According to PET-MAD-S 1.6 (machine-learned potential), gallium-site scandium (Sc_Ga) in SC16 GaAs (sublattice concentration 1/16) has a substitution energy E_sub of -1.20 eV.
According to r2SCAN, oxygen-site hydrogen (H_O) in Ba2 O6 Ru1 Zr1 (I4/mmm, tetragonal) (sublattice concentration 1/18) has a substitution energy E_sub of 3.32 eV.
At the PBEsol level, Ru substituting for Ir (site 2 of 3) in Sc3Ir2Ni (P-3m1) (1 in 12) shows a substitution energy E_sub of 0.66 eV.
At the MACE-MPA-0 (machine-learned potential) level, zirconium-site tantalum (Ta_Zr) in Co1 Ti4 Zr1 (P4/mmm, tetragonal) (sublattice concentration 1/4) shows a substitution energy E_sub of 0.24 eV.